With DFT (r2SCAN), we obtain for Y$_4$Ga$_2$Si$_5$ [P2/m] an electrons per atom (filled shells, Y 4d) of 2.2, a band centre from the Fermi level (filled shells, Y 4d) of -2.46 eV, an electrons per atom (filled shells, Ga 4s) of 1.0, a band centre from the Fermi level (filled shells, Ga 4s) of -7.69 eV, an electrons per atom (filled shells, Ga 4p) of 2.3 and a band centre from the Fermi level (filled shells, Ga 4p) of -3.45 eV.